Computed values

When V2W (space group I4/mmm, tetragonal) is calculated with PET-OMat-S (machine-learned potential), the lowest optical phonon at the zone centre (negative if imaginary) is 193.6 cm⁻¹. When K2HfTeO6 (space group Fm-3m, cubic) is calculated with r2SCAN+D3(BJ), the lowest optical phonon at the zone centre (negative if imaginary) is 144.4 cm⁻¹, the mean electronic relative permittivity is 3.839, the long-wavelength refractive index (mean over directions) is 1.959 and the birefringence (extraordinary less ordinary index) is 0.000. When Al3AsSb2 (space group P-4m2, tetragonal) is calculated with DFT-PBEsol, the lowest optical phonon at the zone centre (negative if imaginary) is 47.52 cm⁻¹. When CaRuRhP2 (space group I-4m2, tetragonal) is calculated with DFT-HSE06, the lowest optical phonon at the zone centre (negative if imaginary) is 133.6 cm⁻¹. We ran DFT-PBEsol on MgNb2O6 (space group Pbcn) and found that its lowest optical phonon at the zone centre (negative if imaginary) is 73.67 cm⁻¹, its mean electronic relative permittivity is 4.941 and its long-wavelength refractive index (mean over directions) is 2.223. We ran PET-OMAD-S+D3(BJ) (machine-learned potential) on Zr3SSe5 (space group P3m1, trigonal) (at a pressure of 4 GPa) and found that its lowest optical phonon at the zone centre (negative if imaginary) is 42.35 cm⁻¹. When 1T-TiS2 (space group P-3m1) (+1.2% shear strain between [1-100] and [11-20]) is calculated with HSE06+D3(BJ), the lowest optical phonon at the zone centre (negative if imaginary) is 148.8 cm⁻¹. We ran DFT-r2SCAN on ZnNbPt2 (space group P4/mmm, tetragonal) and found that its lowest optical phonon at the zone centre (negative if imaginary) is 88.59 cm⁻¹. We ran HSEsol on TiCuIn (space group P6_3/mmc, hexagonal) and found that its lowest optical phonon at the zone centre (negative if imaginary) is 77.14 cm⁻¹. We ran HSE06+D3(BJ) on Sn2SiS3Se3 (space group P3m1) and found that its lowest optical phonon at the zone centre (negative if imaginary) is 24.79 cm⁻¹. We ran PET-MAD-S 1.6 (machine-learned potential) on Hf2ZnGa3 (space group R-3m) and found that its lowest optical phonon at the zone centre (negative if imaginary) is 78.08 cm⁻¹. We ran DFT (LDA) on Sc3As2S (space group P-3m1, trigonal) and found that its lowest optical phonon at the zone centre (negative if imaginary) is 129.7 cm⁻¹. We ran DFT-PBEsol on Zn2SeTe (space group I-42d, tetragonal) and found that its lowest optical phonon at the zone centre (negative if imaginary) is 59.36 cm⁻¹. When Rb2Cu2TeSe (space group Amm2, orthorhombic) is calculated with r2SCAN+D3(BJ), the lowest optical phonon at the zone centre (negative if imaginary) is 17.30 cm⁻¹, the mean electronic relative permittivity is 4.426 and the long-wavelength refractive index (mean over directions) is 2.104. We ran DFT (LDA) on GaAlB2Sb4 (space group Pmm2, orthorhombic) and found that its lowest optical phonon at the zone centre (negative if imaginary) is 62.84 cm⁻¹. When Ga7P4Sb3 (space group R3m, rhombohedral) is calculated with DFT-PBEsol, the lowest optical phonon at the zone centre (negative if imaginary) is 30.76 cm⁻¹. We ran GFN1-xTB (tight binding) on NaAg4Cl5 (space group I4/mmm, tetragonal) (+1.5% strain along [001], no Poisson relaxation) and found that its lowest optical phonon at the zone centre (negative if imaginary) is 16.16 cm⁻¹. We ran PET-MAD-S 1.6 (machine-learned potential) on Cs2Li3At5 (space group C2/m, monoclinic) ((100) in-plane biaxial strain of +2.4%) (remark: doubtful: it relaxed to a cell whose proportions differ from the given one's by over 8%) and found that its lowest optical phonon at the zone centre (negative if imaginary) is 17.71 cm⁻¹. We ran r2SCAN+D3(BJ) on Pt3TeSSe4 (space group P3m1, trigonal) ((0001) in-plane biaxial strain of -1%) and found that its lowest optical phonon at the zone centre (negative if imaginary) is 23.10 cm⁻¹. We ran DFT-PBEsol on NbVRuC (space group P-3m1, trigonal) and found that its lowest optical phonon at the zone centre (negative if imaginary) is 49.54 cm⁻¹, its resistivity from phonons at 300 K (in the basal plane) is 35.99 μΩ cm, its resistivity from phonons at 300 K (along c) is 70.51 μΩ cm, its electron-phonon coupling constant λ is 0.787 and its electrons' mean free path at 300 K is 2.270 nm. When WPt3 (space group Pm-3m) is calculated with MACE-MPA-0 (machine-learned potential), the lowest optical phonon at the zone centre (negative if imaginary) is 90.28 cm⁻¹. When LaCuGe3 (space group I4mm, tetragonal) is calculated with DFT-PBEsol, the lowest optical phonon at the zone centre (negative if imaginary) is 81.96 cm⁻¹, the resistivity from phonons at 300 K (in the basal plane) is 13.80 μΩ cm, the resistivity from phonons at 300 K (along c) is 71.84 μΩ cm, the electron-phonon coupling constant λ is 0.505 and the electrons' mean free path at 300 K is 7.365 nm. We ran DFT-r2SCAN on Mg3Y6Cu2Ni (space group Cmmm, orthorhombic) (ε_biax = +1% in the (010) plane, all other strains zero) and found that its lowest optical phonon at the zone centre (negative if imaginary) is 61.12 cm⁻¹. When InAlTe3 (space group Cmc2_1, orthorhombic) is calculated with SevenNet-l3i5+D3(BJ) (machine-learned potential), the lowest optical phonon at the zone centre (negative if imaginary) is 14.37 cm⁻¹. When Mg2BN2I (space group C2/c, monoclinic) is calculated with DFT-HSE06, the lowest optical phonon at the zone centre (negative if imaginary) is 60.52 cm⁻¹. When KGdTe2 (space group R-3m, rhombohedral) (+1.6% axial strain in the [0001] direction) is calculated with DFT-r2SCAN, the lowest optical phonon at the zone centre (negative if imaginary) is 84.54 cm⁻¹. We ran DFT (LDA) on RbCN (space group Pmmn, orthorhombic) and found that its lowest optical phonon at the zone centre (negative if imaginary) is 34.56 cm⁻¹, its mean electronic relative permittivity is 2.220 and its long-wavelength refractive index (mean over directions) is 1.490. When Mg3V2O8 (space group Cmce, orthorhombic) (+2.4% axial strain in the [001] direction) is calculated with DFT-r2SCAN, the lowest optical phonon at the zone centre (negative if imaginary) is 142.0 cm⁻¹, the mean electronic relative permittivity is 3.551 and the long-wavelength refractive index (mean over directions) is 1.884. When LaFeSb2 (space group P4/nmm, tetragonal) is calculated with DFT-PBEsol (remark: not the ground state; doubtful), the lowest optical phonon at the zone centre (negative if imaginary) is 63.68 cm⁻¹. We ran r2SCAN+D3(BJ) on TiPt3S3Se5 (space group Pm, monoclinic) and found that its lowest optical phonon at the zone centre (negative if imaginary) is 25.54 cm⁻¹. When Rb4Br2IClF4 (space group Amm2, orthorhombic) is calculated with DFT-PBEsol, the lowest optical phonon at the zone centre (negative if imaginary) is 40.82 cm⁻¹, the mean electronic relative permittivity is 2.837 and the long-wavelength refractive index (mean over directions) is 1.685. When V2Fe (space group P-3m1, trigonal) is calculated with DFT-r2SCAN, the lowest optical phonon at the zone centre (negative if imaginary) is 248.1 cm⁻¹.